With DFT-HSE06, we obtain for Sr2MgRhO6 (R-3, #148) (remark: not the ground state) a density of states N(E) averaged over approximately EF ± 0.4 eV of 0.032 states/eV per atom, a spin polarisation near the Fermi level of -99.06 % and a largest single-site spin moment (m_max) of 1.459 μB.

With rVV10, we obtain for HfPt3S3Se5 (Cm) (remark: doubtful: it relaxed to a cell whose proportions differ from the given one's by over 8%) a density of states N(E) averaged over approximately EF ± 0.4 eV of 0.164 states/eV per atom.

With r²SCAN-L, we obtain for an indium substitutional on niobium in L10 NbIr (1 of 16 replaced) a density of states N(E) averaged over approximately EF ± 0.4 eV of 0.790 states/eV per atom.

With DFT-r2SCAN, we obtain for an antimony substitutional on cobalt in full-Heusler MnCo2Al (1 of 16 replaced) a density of states N(E) averaged over approximately EF ± 0.4 eV of 0.555 states/eV per atom, a spin polarisation near the Fermi level of 16.31 %, a net magnetic moment of the simulation cell (spin only) of 38.26 μB and a largest single-site spin moment (m_max) of 3.128 μB.

With N12, we obtain for cubic perovskite LiEuH3 a density of states N(E) averaged over approximately EF ± 0.4 eV of 0.686 states/eV per atom, a spin polarisation near the Fermi level of 99.16 % and a largest single-site spin moment (m_max) of 6.700 μB.

With DFT-PBEsol, we obtain for Ba2V5O9 (P4/mmm, #123) a density of states N(E) averaged over approximately EF ± 0.4 eV of 0.389 states/eV per atom.

Calculations on a neutral Ar interstitial in Y2Pd5Si2 (P4/mmm) (36-atom cell) with DFT-HSE06 yield a density of states N(E) averaged over approximately EF ± 0.4 eV of 0.246 states/eV per atom.

With DFT (LDA), we obtain for TaNbSn4 (I422, #97) a density of states N(E) averaged over approximately EF ± 0.4 eV of 0.602 states/eV per atom.

With DFT-PBEsol, we obtain for YSc3Zn8 (P3m1, #156) a density of states N(E) averaged over approximately EF ± 0.4 eV of 0.818 states/eV per atom.

Calculations on a vanadium substitutional on tantalum in TaB (tantalum monoboride) (Cmcm, #63) (1 of 14 replaced) with r²SCAN+SOC yield a density of states N(E) averaged over approximately EF ± 0.4 eV of 0.204 states/eV per atom.

With DFT-r2SCAN, we obtain for the neutral germanium vacancy in La2AuGe (P4/mmm, #123) (32-atom host supercell) a density of states N(E) averaged over approximately EF ± 0.4 eV of 0.785 states/eV per atom.

Calculations on a zinc substitutional on gold in HfAuIn (Cmcm, #63) (1 of 10 replaced) with SOGGA11 yield a density of states N(E) averaged over approximately EF ± 0.4 eV of 0.367 states/eV per atom.

Calculations on a lutetium substitutional on rhodium in A15 Cr3Rh (Pm-3n, #223) (25% Lu doping) with DFT-HSE06 yield a density of states N(E) averaged over approximately EF ± 0.4 eV of 0.817 states/eV per atom.

With DFT-HSE06, we obtain for a phosphorus substitutional on nitrogen in Y5N (R-3m, #166) (1 of 4 replaced) a density of states N(E) averaged over approximately EF ± 0.4 eV of 0.934 states/eV per atom.

With r²SCAN+SOC, we obtain for Sc4Pt2NiZn (R-3m, #166) a density of states N(E) averaged over approximately EF ± 0.4 eV of 0.610 states/eV per atom.

Calculations on Zn4SiGe3As8 (C2, #5) with DFT-PBEsol yield a density of states N(E) averaged over approximately EF ± 0.4 eV of 0.119 states/eV per atom and a mixing enthalpy with respect to Ama2 ZnGeAs2 and Ama2 ZnSiAs2 of 3.078 meV per atom.

Calculations on the neutral gold vacancy in ScNi4Au (F-43m, #216) (24-atom host supercell) with HISS yield a density of states N(E) averaged over approximately EF ± 0.4 eV of 0.510 states/eV per atom.

Calculations on Fe7Ni (R-3m, #166) with DFT-r2SCAN yield a density of states N(E) averaged over approximately EF ± 0.4 eV of 0.572 states/eV per atom, a spin polarisation near the Fermi level of -52.11 % and a largest single-site spin moment (m_max) of 2.958 μB.

Calculations on an iridium substitutional on cobalt in Hf3Co2Cu3 (P31m, #157) (1 of 6 replaced) with BEEF-vdW yield a density of states N(E) averaged over approximately EF ± 0.4 eV of 0.743 states/eV per atom.

Calculations on an indium substitutional on tin in Ca4SnP (P4/mmm, #123) (1 of 4 replaced) with DFT (LDA) yield a density of states N(E) averaged over approximately EF ± 0.4 eV of 0.479 states/eV per atom.

With DFT-HSE06, we obtain for a cadmium substitutional on palladium in Au2PdSn (I-4m2, #119) (1 of 8 replaced) (remark: doubtful) a density of states N(E) averaged over approximately EF ± 0.4 eV of 0.338 states/eV per atom.

With DFT-PBEsol, we obtain for BaPt2In (P63/mmc, #194) (remark: doubtful) a density of states N(E) averaged over approximately EF ± 0.4 eV of 0.401 states/eV per atom.

With rev-vdW-DF2, we obtain for Sr3ScTa2O9 (P-3m1, #164) a density of states N(E) averaged over approximately EF ± 0.4 eV of 0.185 states/eV per atom.

Calculations on Fe2AlGe (P4/mmm, #123) with DFT-PBEsol yield a density of states N(E) averaged over approximately EF ± 0.4 eV of 0.876 states/eV per atom, a largest single-site spin moment (m_max) of 0.000 μB and a spin polarisation near the Fermi level of -3.81 %.

Calculations on a neutral Ti vacancy (13-fold site) in Ti6VSb2 (P-62m) (27-atom cell) with HSE12 yield a density of states N(E) averaged over approximately EF ± 0.4 eV of 0.548 states/eV per atom.

Calculations on the neutral boron vacancy in Ti2Ir6B (P4/mmm, #123) (36-atom host supercell) with GAM yield a density of states N(E) averaged over approximately EF ± 0.4 eV of 0.414 states/eV per atom.

With DFT-PBEsol, we obtain for Mn substituting for Co (site 5 of 7) in Co7Ni2Cu (P3m1) (3.57% Mn) a density of states N(E) averaged over approximately EF ± 0.4 eV of 1.013 states/eV per atom, a spin polarisation near the Fermi level of -45.80 %, a net magnetic moment of the simulation cell (spin only) of 50.39 μB and a largest single-site spin moment (m_max) of 2.418 μB.

With MS-B86bl, we obtain for an isolated sheet of ZrSnTe3S a density of states N(E) averaged over approximately EF ± 0.4 eV of 0.245 states/eV per atom.

With DFT-PBEsol, we obtain for a cobalt substitutional on platinum (site 2 of 3) in FePt5 (C2/m, #12) (1 of 40 replaced) a density of states N(E) averaged over approximately EF ± 0.4 eV of 1.046 states/eV per atom and a largest single-site spin moment (m_max) of 3.167 μB.

Calculations on the neutral molybdenum vacancy (site 2 of 2) in Ta2Mo2S7Te (P3m1, #156) (36-atom host supercell) with r²SCAN+rVV10 yield a density of states N(E) averaged over approximately EF ± 0.4 eV of 0.420 states/eV per atom.

Calculations on a lithium substitutional on niobium in Heusler NbRu2Al (1 of 8 replaced) with DFT-HSE06 yield a density of states N(E) averaged over approximately EF ± 0.4 eV of 0.303 states/eV per atom.

With DFT-r2SCAN, we obtain for C substituting for N (site 5 of 8) in HfW3Mo4N8 (Pm) (12.5% C) a density of states N(E) averaged over approximately EF ± 0.4 eV of 0.355 states/eV per atom.